Computed values

- rhombohedral intermetallic LaNiCu2 [R3m, rhombohedral]: HSE06 hybrid DFT theoretical electronic band gap 0.00 eV
- orthorhombic intermetallic YZn3 [Pnma, orthorhombic], (001) face, 9.9 Å film: HSE06 hybrid DFT theoretical electronic band gap 0.00 eV